Task: estimate the rev-vdW-DF2//r2SCAN+rVV10 result for the etch step (*Si)SiI3 + I(g) → *Si• + SiI4(g) (I• breaking the last Si-Si back bond; once the site has reacted with 2 HI) on Si(100)-(2×1):H with one H on each dimer atom (in-plane supercell area: 1.18 nm2) (remark: not checked against measurements; other bonds change too; without the halogen atom's spin-orbit coupling).
Answer: adsorption energy of the reactant in the initial state, negative when bound -0.65 eV and reaction energy from the separated reactants to the separated products -0.95 eV

Task: estimate the HSE06-D3(BJ)//r2SCAN+rVV10 with a CCSD(T) cluster correction result for the etch step (*O)3SiBr + H2O(g) → (*O)2SiBr(OH) + *OH (H2O breaking the Si-O back bond) on SiO2(101) surface in the α-cristobalite phase with a silanol number of 4.9 OH/nm² (single silanols) (lateral cell size: 1.63 nm²) (remark: not checked against measurements).
Answer: energy of adsorption before reaction (negative = favourable) -0.60 eV and energy of the product state with respect to the non-interacting reactants 1.12 eV

Q: What does ωB97M-V//r2SCAN+rVV10 give for the reaction O-H* + Sn(NMe2)4 → O-Sn(NMe2)3* + HNMe2 (first ligand exchange) on m-HfO2(-111) surface with mixed hydroxylation, 2.3 bridging and 2.3 terminal OH per nm² (1.31 nm² simulation cell) (remark: not checked against measurements)?
A: The ΔE_ads before reaction (negative if bound) is -2.40 eV, the reaction energy from separated reactants to separated products is -2.52 eV, the reaction energy from separated reactants to separated products, best site found is -3.09 eV, the E_rxn with the gaseous product still adsorbed, relative to the separated reactants is -3.17 eV and the energy needed to release the adsorbed product into the gas phase is 0.65 eV.

Task: estimate the rev-vdW-DF2//r2SCAN+rVV10 result for the reaction SiH3(g) + H* → SiH4(g) (abstraction by a radical) at a surface Si atom at a step's edge on H-covered 4H-SiC(000-1) with bilayer steps (2.62 nm² cell) (remark: not checked against measurements).
Answer: ΔE_ads before reaction (negative if bound) -0.24 eV, reaction energy from separated reactants to separated products -0.14 eV, E_rxn with the gaseous product still adsorbed, relative to the separated reactants -0.35 eV and energy needed to release the adsorbed product into the gas phase 0.21 eV

Task: estimate the r2SCAN+rVV10 result for the etch step (*Ge)2(*GeH)SiF + HF(g) → (*Ge)2SiF2 + *GeH2 (HF breaking the Si-Ge dimer bond) on Si0.5Ge0.5(100)-(2×1), with one H on each dimer atom (at a site where one Si atom starts bonded to F at 1.61, Ge at 2.38, Ge at 2.39, Ge at 2.45 Å, 1.22 nm² cell) (remark: not checked against measurements; one random arrangement of the alloy).
Answer: adsorption energy of the reactant in the initial state, negative when bound -0.32 eV and reaction energy ΔEr from the isolated reactants to the product -1.48 eV

Task: estimate the rev-vdW-DF2//r2SCAN+rVV10 result for the reaction Ge-H* + SiMe3(NMe2) → Ge-SiMe3* + HNMe2 (ligand exchange on a hydrogen-ended surface) on H-terminated Ge(100)-(2×1) with one H per dimer atom (1.28 nm² simulation cell) (remark: not checked against measurements).
Answer: ΔE_ads before reaction (negative if bound) -0.44 eV, reaction energy from separated reactants to separated products -0.13 eV, E_rxn with the gaseous product still adsorbed, relative to the separated reactants -0.42 eV and energy needed to release the adsorbed product into the gas phase 0.29 eV